{"formula": "tetragonal MgPdZn₂", "sg": "P4/mmm, tetragonal", "xc": "vdW-DF2", "DOS within ~0.2 eV of EF [states/eV per atom]": 0.288, "Fermi velocity averaged over the Fermi surface [10⁵ m/s]": 11.03, "direction-averaged Drude plasma frequency [eV]": 8.398, "basal-plane Drude plasma energy ħω_p [eV]": 8.766, "ωp ∥ c [eV]": 7.608, "bulk resistivity × MFP, directional mean [10⁻¹⁶ Ω m²]": 8.312}
{"formula": "TeO3", "sg": "R-3c", "xc": "r2SCAN meta-GGA", "lowest optical phonon frequency at Γ (imaginary shown as negative) [cm-1]": 228.9, "average lattice thermal conductivity at 300 K [W m⁻¹ K⁻¹]": 59.93, "κ_lat ⊥ c at 300 K [W m⁻¹ K⁻¹]": 51.07, "lattice thermal conductivity κL along c at 300 K [W m⁻¹ K⁻¹]": 77.64, "direction-averaged lattice contribution to the thermal conductivity at 300 K with every element isotopically pure [W m⁻¹ K⁻¹]": 62.24}